PuO2 in Fm-3m, F substituting for O, 1 in 16 | HSE06 (remark: doubtful) | spin polarization ratio near the Fermi energy 100 %
Mg4MnNi7 in Cmm2, close pair | HSE06 (remark: doubtful) | spin polarization ratio near the Fermi energy -13.33 % | net μ_spin per cell 15.25 Bohr magnetons